First-principles data

With r²SCAN+rVV10, we obtain for GaSCl [Pmn2₁, No. 31] an rms vibrational amplitude of Ga in the a direction at 298 K of 0.099 Å, an rms displacement u_rms of Ga along [010] at T = 298 K of 0.124 Å, an rms thermal displacement of Ga atoms parallel to c at 298 K of 0.106 Å, an rms vibrational amplitude of S in the a direction at 298 K of 0.095 Å, an rms displacement u_rms of S along [010] at T = 298 K of 0.122 Å and an rms thermal displacement of S atoms parallel to c at 298 K of 0.104 Å. With r²SCAN+U, we obtain for NaTiF4 [Pbcn] an rms vibrational amplitude of F in the a direction at 298 K of 0.131 Å, an rms displacement u_rms of F along [010] at T = 298 K of 0.123 Å and an rms thermal displacement of F atoms parallel to c at 298 K of 0.119 Å. With r²SCAN+U, we obtain for Sm₂MnTiO₆ [P2₁/c, No. 14] an rms vibrational amplitude of Ti in the a direction at 298 K of 0.064 Å, an rms displacement u_rms of Ti along [010] at T = 298 K of 0.065 Å, an rms thermal displacement of Ti atoms parallel to c at 298 K of 0.064 Å, an rms vibrational amplitude of O in the a direction at 298 K of 0.080 Å, an rms displacement u_rms of O along [010] at T = 298 K of 0.078 Å and an rms thermal displacement of O atoms parallel to c at 298 K of 0.082 Å. Calculations on YMnO3 [P63cm] with r²SCAN+U yield an rms thermal displacement of Y atoms parallel to c at 298 K of 0.069 Å, an Y RMS displacement ⊥ c at 298 K of 0.059 Å, an rms thermal displacement of Mn atoms parallel to c at 298 K of 0.053 Å, a Mn RMS displacement ⊥ c at 298 K of 0.076 Å, an rms thermal displacement of O atoms parallel to c at 298 K of 0.067 Å and an O RMS displacement ⊥ c at 298 K of 0.075 Å. Calculations on SrZnAs2O7 [P21/c] with r2SCAN yield an rms vibrational amplitude of As in the a direction at 298 K of 0.074 Å, an rms displacement u_rms of As along [010] at T = 298 K of 0.079 Å, an rms thermal displacement of As atoms parallel to c at 298 K of 0.077 Å, an rms vibrational amplitude of O in the a direction at 298 K of 0.101 Å, an rms displacement u_rms of O along [010] at T = 298 K of 0.102 Å and an rms thermal displacement of O atoms parallel to c at 298 K of 0.100 Å. With r2SCAN, we obtain for K3PO4 [Pnma] an rms vibrational amplitude of O in the a direction at 298 K of 0.131 Å, an rms displacement u_rms of O along [010] at T = 298 K of 0.135 Å and an rms thermal displacement of O atoms parallel to c at 298 K of 0.142 Å. With r²SCAN+rVV10, we obtain for AgCu₂NbSe₄ [P4̄2m, No. 111] an rms thermal displacement of Se atoms parallel to c at 298 K of 0.117 Å and a Se RMS displacement ⊥ c at 298 K of 0.110 Å. Calculations on SrYCuSe₂S [Cmcm, No. 63] with r2SCAN yield an rms vibrational amplitude of S in the a direction at 298 K of 0.086 Å, an rms displacement u_rms of S along [010] at T = 298 K of 0.093 Å and an rms thermal displacement of S atoms parallel to c at 298 K of 0.082 Å. Calculations on TmFeO₃ [Pnma, No. 62] with r²SCAN+U yield an rms vibrational amplitude of O in the a direction at 298 K of 0.071 Å, an rms displacement u_rms of O along [010] at T = 298 K of 0.079 Å and an rms thermal displacement of O atoms parallel to c at 298 K of 0.074 Å. With r2SCAN, we obtain for Al₂CO [Pna2₁, No. 33] an rms vibrational amplitude of Al in the a direction at 298 K of 0.063 Å, an rms displacement u_rms of Al along [010] at T = 298 K of 0.063 Å, an rms thermal displacement of Al atoms parallel to c at 298 K of 0.065 Å, an rms vibrational amplitude of C in the a direction at 298 K of 0.062 Å, an rms displacement u_rms of C along [010] at T = 298 K of 0.067 Å and an rms thermal displacement of C atoms parallel to c at 298 K of 0.068 Å. With r2SCAN, we obtain for 6H-perovskite Ba₃YIr₂O₉ an rms thermal displacement of Ba atoms parallel to c at 298 K of 0.102 Å, a Ba RMS displacement ⊥ c at 298 K of 0.090 Å, an rms thermal displacement of Y atoms parallel to c at 298 K of 0.060 Å, an Y RMS displacement ⊥ c at 298 K of 0.063 Å, an rms thermal displacement of Ir atoms parallel to c at 298 K of 0.053 Å and an Ir RMS displacement ⊥ c at 298 K of 0.058 Å. Calculations on Rb2RhF6 [P-3m1] with r2SCAN yield an rms thermal displacement of Rb atoms parallel to c at 298 K of 0.149 Å, a Rb RMS displacement ⊥ c at 298 K of 0.135 Å, an rms thermal displacement of Rh atoms parallel to c at 298 K of 0.117 Å, a Rh RMS displacement ⊥ c at 298 K of 0.107 Å, an rms thermal displacement of F atoms parallel to c at 298 K of 0.156 Å and a F RMS displacement ⊥ c at 298 K of 0.149 Å. Calculations on BaCa₂O₃ [P3̄m1, No. 164] with r2SCAN yield an rms thermal displacement of Ba atoms parallel to c at 298 K of 0.094 Å, a Ba RMS displacement ⊥ c at 298 K of 0.084 Å, an rms thermal displacement of Ca atoms parallel to c at 298 K of 0.076 Å, a Ca RMS displacement ⊥ c at 298 K of 0.081 Å, an rms thermal displacement of O atoms parallel to c at 298 K of 0.089 Å and an O RMS displacement ⊥ c at 298 K of 0.089 Å. With r²SCAN+rVV10, we obtain for KNH₂ [P2₁/m, No. 11] an rms vibrational amplitude of H in the a direction at 298 K of 0.262 Å, an rms displacement u_rms of H along [010] at T = 298 K of 0.184 Å and an rms thermal displacement of H atoms parallel to c at 298 K of 0.222 Å. With r²SCAN+U, we obtain for orthorhombic perovskite NaCoF₃ an rms vibrational amplitude of Na in the a direction at 298 K of 0.116 Å, an rms displacement u_rms of Na along [010] at T = 298 K of 0.146 Å, an rms thermal displacement of Na atoms parallel to c at 298 K of 0.121 Å, an rms vibrational amplitude of Co in the a direction at 298 K of 0.079 Å, an rms displacement u_rms of Co along [010] at T = 298 K of 0.084 Å and an rms thermal displacement of Co atoms parallel to c at 298 K of 0.083 Å. Calculations on Al₄SnS₇ [Pc, No. 7] with r2SCAN yield an rms vibrational amplitude of S in the a direction at 298 K of 0.124 Å, an rms displacement u_rms of S along [010] at T = 298 K of 0.110 Å and an rms thermal displacement of S atoms parallel to c at 298 K of 0.112 Å.